Simulation summary

crystal & space group & system & theory & remark & result \\
\hline
Sr2Ca2La4In7Sn & Cm & middle pair & r2SCAN+SOC & doubtful: it includes the strain energy of another functional's geometry & pair interaction energy (negative = attractive) 0.094 eV \\
FrNbOBr4 & C2 & neutral Br vacancy (site 1 of 2), 35-atom cell & optPBE-vdW & - & total spin magnetic moment of the cell 1 Bohr magnetons; highest spin moment of any atom 0.490 Bohr magnetons \\
Sn3Se2S4 & Cm & - & r2SCAN+D3(BJ) & - & avg. distance from S to its 3 NNs 2.584 angstrom; avg. distance from Se to its 3 NNs 2.683 angstrom \\
Ta$_{4}$Re$_{2}$MoIr & Pmmm, orthorhombic & - & HSE & doubtful: the cell and its end members may not have kept one structure & mixing energy relative to Ta$_{4}$Mo$_{3}$Ir and Ta$_{4}$Re$_{3}$Ir in the Pmmm structure -30.63 meV per atom \\